Simulation summary

monoclinic In2BrCl (space group #6) by rev-vdW-DF2 => mixing enthalpy with respect to Cmcm InCl and Cmcm InBr 6.813 meV per atom, largest normal-mode wavenumber at the simulation cell's Brillouin-zone center 121.8 cm⁻¹